Computed values

r²SCAN+rVV10 predicts that BiSc5Te4 (Immm) has a states at the Fermi level per eV per atom of its element (Bi 6s) of 0.006, a states at the Fermi level per eV per atom of its element (Bi 6p) of 0.090, a states at the Fermi level per eV per atom of its element (Sc 3d) of 1.15, a states at the Fermi level per eV per atom of its element (Te 5s) of 0.006 and a states at the Fermi level per eV per atom of its element (Te 5p) of 0.064. r2SCAN predicts that MgPd2Ga2 (P4/mbm) has an interband ε2 (0.5 eV) of 47, an interband ε2 (0.75 eV) of 24, an interband ε2 (1 eV) of 23, an interband ε2 (1.25 eV) of 27, an interband ε2 (1.5 eV) of 29 and an interband ε2 (2 eV) of 25. r2SCAN gives SrLa2P2N6 (P-1) an energy above hull of 111 meV/atom, a cohesive energy of 5.29 eV/atom and a density of 5.01 g/cm³. r²SCAN+rVV10 gives SrPrCuSe3 (Pnma) a mean Bader basin volume (Sr) of 19.4 Å³, a mean Bader basin volume (Pr) of 20.0 Å³, a mean Bader basin volume (Cu) of 15.0 Å³ and a mean Bader basin volume (Se) of 33.1 Å³. r²SCAN+U gives SrLa2Mn3O9 (P-3c1) a nearest neighbours (Mn–O) of 1.95 Å, a nearest neighbours (La–O) of 2.48 Å and a nearest neighbours (Sr–O) of 2.55 Å. r²SCAN+rVV10 predicts that Sr4Rh (Cmce) has a shear modulus of 9.6 GPa, a Young's modulus of 24.2 GPa, a Poisson ratio of 0.26, a density of 3.43 g/cm³, a hydrostatic bulk modulus of 16.4 GPa and a universal anisotropy index of 0.40. r2SCAN predicts that Sr4In5Ge2 (P2/m) has a formation energy of -0.5 eV per atom. r²SCAN+rVV10 gives Fr4PuO5 (I4) a sizes of spin moments (with spin-orbit coupling, Pu) of 1.66 μB. r²SCAN+U gives SrNiP2O7 (P21/c) a mean Bader charge (Sr) of 1.71 e, a mean Bader charge (Ni) of 1.41 e, a mean Bader charge (P) of 3.88 e and a mean Bader charge (O) of -1.55 e. r2SCAN predicts that Pd2PtSi (Fmmm) has a resistivity times mean free path along worst axis of 39.3 ×10⁻¹⁶ Ω m². r2SCAN gives Cs2RbPa2O7 (I4/mmm) a formation energy of -2.9 eV per atom. r2SCAN predicts that Ti4Ta2C5 (C2/m) has a field gradient Vzz (Ti) of 3.35 ×10²¹ V/m², a field gradient's asymmetry (Ti) of 0.15, a quadrupole coupling size (Ti) of 20.0 MHz, a highest NQR line (Ti) of 4.27 MHz, a field gradient Vzz (Ta) of 23.0 ×10²¹ V/m² and a field gradient's asymmetry (Ta) of 0.23. r2SCAN gives Zr6InSn (P-6m2) an electrons per atom (filled shells, Zr 4d) of 3.1, a band centre from the Fermi level (filled shells, Zr 4d) of -1.52 eV, an electrons per atom (filled shells, In 5s) of 1.1, a band centre from the Fermi level (filled shells, In 5s) of -6.32 eV, an electrons per atom (filled shells, In 5p) of 2.4 and a band centre from the Fermi level (filled shells, In 5p) of -2.41 eV. r2SCAN gives NbFe4Ni (F-43m) an absorption of a small sphere in water (400 to 700 nm) of 13 μm²/μm³ and an absorption of a small sphere in water (700 to 1350 nm) of 3.4 μm²/μm³. r2SCAN gives K2PtPaO6 (Fm-3m) a reflectance (450 nm) of 18 %, a reflectance (550 nm) of 13 %, a reflectance (633 nm) of 11 % and a reflectance (650 nm) of 10 %. r2SCAN predicts that Ac2PH2Br (P-3m1) has an electron mass (in the ab plane) of 0.38 m_e and an electron mass (along c) of 0.47 m_e.